Calculated properties

Bi(SO3)F [P21/m]; r2SCAN; mean atomic volume: 17.4 Å3/atom
La7CoPt4 [Cm]; r2SCAN; mean atomic volume: 28.8 Å3/atom
cubic CaMgPdAg [No. 216]; r2SCAN; mean atomic volume: 20.1 Å3/atom
orthorhombic La4GaCBi [No. 63]; r2SCAN; mean atomic volume: 31.0 Å3/atom